Calculated properties

compound; symmetry; system; theory; result
arsenic(III) telluride (As₂Te₃); -; 2D sheet, uniaxially strained by +1.5% along a shortest lattice vector; DFT (PBEsol); computed smallest direct gap 0.816 eV
Zn₆STe₅; Cm; (010)-plane biaxial strain: +2%, cell clamped out of plane; DFT (PBE); "energy relative to the unstrained cell 6.436 meV/atom; mean in-plane stress, positive in tension 2.049 GPa"